First-principles data

S on O's site next to Sr on Hf's site in monoclinic HfO2 (space group P21/c) (charge +1, spin 1/2, on the O site with 3 Hf at a mean 2.08 Å, about C1 symmetry, nucleus: O with 4 Hf at 2.12 to 2.28 Å, 2.8 Å from the atom with the most spin) was studied in HSE06 (remark: this charge is never the stable one), where its principal component of A(¹⁷O) with the smallest absolute value equals -2.34 MHz, its ¹⁷O principal hyperfine coupling constant (middle by magnitude) equals -2.52 MHz, its oxygen-17 hyperfine interaction tensor eigenvalue farthest from zero equals -8.99 MHz and its A$_{iso}$^core(¹⁷O) equals 1.50 MHz.